First-principles data

When a (10-12)-oriented AgCs3I2 surface in P-3m1 is calculated with r2SCAN, the surface energy is 0.14 J/m².

When a (113)-oriented ordered BeTe0.75Se0.25 surface in P-4m2 is calculated with r2SCAN, the surface energy is 0.57 J/m².